When tetragonal Mg4PdSn (I422) (cell parameters taken from Mg4PdAl) is calculated with DFT (r2SCAN) (remark: without LO-TO splitting), the highest phonon wavenumber at q = 0 (without LO–TO splitting) is 293 1/cm. When trigonal LiRhS2 (P-3m1) (shear strain of +3% between the [0001] and [1-100] directions) is calculated with r2SCAN+D3(BJ), the lowest ω_opt(Γ) (< 0 if imaginary) is 170.6 1/cm, the mean high-frequency relative permittivity is 12.02 and the orientationally averaged refractive index in the long-wavelength limit is 3.467. When Ti2PtPdGa2 (P-6m2) (at 12 GPa) is calculated with r2SCAN-L, the volume per atom is 14.3 A^3/atom. We ran vdW-DF3-opt1 on monoclinic Cd4Hg2S3Te2Se (Cm) and found that its enthalpy of formation is -0.38 eV/atom.